{"formula": "Mg3Y3IrPt2", "sg": "P-62m", "xc": "MACE-MPA-0 (machine-learned potential)", "remark": "without LO-TO splitting", "highest zone-center phonon frequency [cm⁻¹]": 284}
{"formula": "La2Ni2Zn(100) surface", "sg": "Immm", "case": "d_slab = 6.5 Å", "xc": "HSE06", "remark": "doubtful: it includes the strain energy of another functional's geometry", "surface energy [J/m²]": 1.0}
{"formula": "TaMo3S7Se", "sg": "P3m1", "case": "substitutional phosphorus on the sulfur site (PS) (site 3 of 7), site fraction 1/28", "xc": "r2SCAN+D3(BJ)", "substitution energy [eV]": 2.3}
{"formula": "Mn4Rh3AuSb4", "sg": "P-43m", "xc": "LAK", "volume [Å³ per atom]": 21}
{"formula": "Mg2Hf2CuAgZn2", "sg": "P-4m2", "xc": "LDA", "remark": "doubtful: it includes the strain energy of another functional's geometry", "energy of mixing from MgHfCuZn and MgHfAgZn in the F-43m structure [meV/atom]": 1.114}
{"formula": "ordered Cd0.125Zn0.875S0.75Te0.25", "sg": "P3m1", "xc": "PBEsol", "bulk modulus [GPa]": 66}
{"formula": "Fr2Se", "case": "(110)-oriented film, ~15 Å thick, outermost Fr replaced by Rb", "xc": "r2SCAN", "electron affinity [eV]": 1.9}
{"formula": "ordered PbS0.5Se0.375Te0.125", "sg": "P-1", "case": "neutral selenium antisite on the sulfur site (SeS) (site 2 of 2), 32-site supercell, all Δμ = 0 relative to the elemental phases", "xc": "PBEsol", "formation energy [eV]": 0.1}
{"formula": "SnF3", "sg": "Fm-3m", "case": "substitutional aluminum on the tin site (AlSn) (site 2 of 2), site fraction 1/8", "xc": "PBEsol", "remark": "doubtful", "net spin moment of the cell [μB]": 0.111, "largest spin moment on one atom [μB]": 0.021}
{"formula": "ordered Sb2Se1.5Te1.5(010) surface", "sg": "Immm", "case": "d_slab = 9.1 Å", "xc": "BLYP", "remark": "doubtful: it includes the strain energy of another functional's geometry", "surface energy [J/m²]": 0.0}
{"formula": "Pd2In3(11-20) surface", "sg": "P-3m1", "case": "d_slab = 9.1 Å", "xc": "PBEsol", "work function [eV]": 4.5}
{"formula": "Pt2ZnGe2", "case": "(11-20)-oriented film, around 9 Å in thickness, indices relative to the ordered structure's axes, outermost Pt exchanged for Ni", "xc": "r2SCAN", "theoretical band gap [eV]": 0.0}
{"formula": "chalcopyrite ZnSiSb2(110) surface", "case": "d_slab = 6.4 Å", "xc": "MS1", "electron affinity [eV]": 4.8}
{"formula": "HfTaSi(100) surface", "sg": "P4/nmm", "case": "d_slab = 11.3 Å", "xc": "LDA", "theoretical band gap [eV]": 0.0}
{"formula": "distrontium cuprate", "sg": "Immm", "case": "substitutional cadmium on the strontium site (CdSr), site fraction 1/10", "xc": "vdW-DF3-opt1", "remark": "doubtful: it includes the strain energy of another functional's geometry", "substitution energy [eV]": 4.4}
{"formula": "SrAuAg(110) surface", "sg": "Pnma", "case": "d_slab = 6.0 Å", "xc": "HSE06", "work function [eV]": 3.4}
{"formula": "SrBe2PAs(100) surface", "sg": "I4mm", "case": "d_slab = 7.4 Å", "xc": "TASK", "remark": "doubtful: the cells may differ in a second way, such as a distortion that only some of them made, so their differences needn't come from the stated change", "electron affinity [eV]": 2.8}
{"formula": "Sc3NiAu2", "sg": "P4/mmm", "case": "substitutional copper on the gold site (CuAu), site fraction 1/8", "xc": "BEEF-vdW", "density of states within about 0.4 eV of the Fermi level [states/eV per atom]": 0.841}
{"formula": "Hf2CoGe2", "sg": "P4/mbm", "case": "(100) surface, 6.2 Å film", "xc": "HSE06", "density of states within about 0.2 eV of the Fermi level [states/eV per atom]": 0.782}
{"formula": "RbLi2SbBr6(11-20) surface", "sg": "R-3", "case": "d_slab = 10.3 Å", "xc": "EV93", "electron affinity [eV]": 3.4}
{"formula": "Lu2TaNbO8", "sg": "P2", "case": "neutral Lu vacancy (site 2 of 2), 24-atom cell, from the pure elements", "xc": "r2SCAN", "formation energy [eV]": 15.2}
{"formula": "Sc5GeSe5(100) surface", "sg": "C2/m", "case": "d_slab = 5.7 Å", "xc": "r2SCAN", "work function [eV]": 3.9}
{"formula": "ordered In0.6Al0.2Ga0.2P0.4As0.6", "sg": "Pm", "xc": "PBEsol", "volume [Å³ per atom]": 25}
{"formula": "La2Au3GaAl4", "sg": "P-4m2", "case": "neutral aluminum antisite on the lanthanum site (AlLa), periodic cell with 30 atoms", "xc": "r2SCAN", "mean outward shift of the defect site's first shell of neighbours [Å]": -0.017, "largest shift of a host atom [Å]": 0.354}